RPBE run on diffusion of the interstitial O along the coincidence interface of Si-terminated CoSi2(111) with bcc Ta(110), matched at 5:8 surface cells, rotated by 24.7°, Ta strained by 0.5% and -1.5% (remark: the same calculation in r2SCAN missed its lab check; an idealized interface) finished: defect segregation energy, E_seg, from the CoSi2 bulk to the boundary (negative for attraction) = -2.60 eV